monoclinic Nb<sub>4</sub>VCrC<sub>2</sub>N<sub>4</sub> [No. 8], (100) in-plane biaxial strain of +3%, no out-of-plane cell relaxation / DFT-PBEsol (remark: without LO-TO splitting) / highest optical phonon frequency at Γ 614 1/cm
orthorhombic Rb<sub>2</sub>Li<sub>2</sub>ZrTe<sub>4</sub> [No. 21] / DFT-PBEsol / formation energy per atom -1.0 eV atom⁻¹
rhombohedral Ge<sub>7</sub>Sb [No. 160] / DFT (r2SCAN) / volume 21 Å³ per atom
tetragonal TiNb<sub>2</sub>CN<sub>2</sub> [No. 107] / DFT-PBEsol (remark: without LO-TO splitting) / highest optical phonon frequency at Γ 642 1/cm
monoclinic TlInCl<sub>2</sub>F<sub>4</sub> [No. 12] / DFT-PBEsol / volume 18 Å³ per atom
trigonal In<sub>2</sub>Ga<sub>2</sub>Sb<sub>3</sub>As [No. 156] / PET-MAD-S 1.6 (machine-learned potential) / volume 30 Å³ per atom
monoclinic Ca<sub>2</sub>MnN<sub>2</sub> [No. 12] / DFT-PBEsol / volume 15 Å³ per atom
LaScAs [P4/nmm] / DFT (r2SCAN) / electron-phonon resistivity at 300 K 61 μΩ-cm
TiTa2W3 [Cmm2] / WC / theoretical E<sub>g</sub> 0.0 eV
cubic Sr<sub>3</sub>SbBr<sub>3</sub> [No. 221] / PET-MAD-S 1.6 (machine-learned potential) / bulk modulus B<sub>0</sub> 29 GPa
orthorhombic ordered CoGa<sub>0.25</sub>Al<sub>0.75</sub> [No. 47] / DFT-PBEsol / theoretical E<sub>g</sub> 0.0 eV
tetragonal BeMgSe<sub>2</sub> [No. 115] / AFQMC / E<sub>coh</sub> 3.748 eV atom⁻¹
rhombohedral CuSiAsSe [No. 160] / hybrid DFT (HSE06) / volume 21 Å³ per atom
monoclinic Na<sub>3</sub>LiSr<sub>2</sub>O<sub>4</sub> [No. 8] / DFT-PBEsol / formation energy per atom -1.9 eV atom⁻¹
rhombohedral RuMn [No. 166] / PET-OMat-S (machine-learned potential) (remark: not the ground state; without LO-TO splitting) / highest optical phonon frequency at Γ 246 1/cm
CsNbO3 [P4mm] / AM05 / lowest zone-center optical phonon frequency (negative if imaginary) 82.20 1/cm